First-principles data

compound; space group; case; functional; result
trigonal SrCoPdO6; P312; -; r2SCAN meta-GGA; "DOS near E_F (about ±0.4 eV) 0.462 states/eV per atom; spin polarisation of the electronic states near the Fermi level -83.87 %; largest local magnetic moment (spin contribution) 1.202 μB"
La6SbBi5; C2/m; +1.5% uniaxial strain along [100]; vdW-DF; DOS near E_F (about ±0.4 eV) 0.192 states/eV per atom
tetragonal MnFe4Co15; P4/mmm; -; SOGGA; "DOS near E_F (about ±0.4 eV) 1.281 states/eV per atom; spin polarisation of the electronic states near the Fermi level -41.93 %; largest local magnetic moment (spin contribution) 2.758 μB"
Fe10SnSi; C2/m; -; DFT (PBEsol); "DOS near E_F (about ±0.4 eV) 0.854 states/eV per atom; spin polarisation of the electronic states near the Fermi level 9.08 %; largest local magnetic moment (spin contribution) 2.332 μB"
trigonal Ta2TiSi2C5; P3m1; 30% unlike-species pairs, P3m1 ordering; DFT (PBEsol); "DOS near E_F (about ±0.4 eV) 0.292 states/eV per atom; ΔE relative to the P3m1 ordered structure (20% unlike pairs) 19.03 meV per atom"
triclinic ordered Hf3Te0.75S0.25; P1; +3.6% biaxial strain parallel to (001), zero out-of-plane strain; rev-vdW-DF2; DOS near E_F (about ±0.4 eV) 0.668 states/eV per atom
monoclinic Mo3ZrS7Te; Pm; -; optPBE-vdW; DOS near E_F (about ±0.4 eV) 0.368 states/eV per atom
tetragonal ordered Ta0.5Nb0.5; P4/nmm; -; MS1; "DOS near E_F (about ±0.4 eV) 1.337 states/eV per atom; energy per atom referenced to the Fd-3m atomic arrangement -4.115 meV per atom"